Calculated properties

We ran HSE06@PBE on trigonal ZrHfS$_{2}$Se$_{2}$ (space group P$\bar{3}$m1) and found that its calculated lowest direct bandgap is 1.739 eV. We ran HSE06 on tetragonal NbTaK$_{2}$O$_{6}$ (space group P4/mmm) (+3% uniaxial strain along [100]) and found that its calculated lowest direct bandgap is 3.325 eV. When tetragonal GaN$_{5}$O$_{14}$ (space group I$\bar{4}$) (+1.5% biaxial strain in the (001) plane) is calculated with HSE06@PBE, the calculated lowest direct bandgap is 3.896 eV. When cubic cesium hexaiodozirconate (-0.8% biaxial strain in the (001) plane) is calculated with PBE0@PBE, the calculated lowest direct bandgap is 3.615 eV.